DFT results

trigonal CHfN₂Zr₂ (P3m1, no. 156), (11-20) in-plane biaxial strain of -2% | PBE | relative change in the (11-20) interplanar spacing: 1.260 %
zirconium thallium carbide MAX phase, (11-20) in-plane biaxial strain of -3% | PBEsol | relative change in the (11-20) interplanar spacing: 1.765 %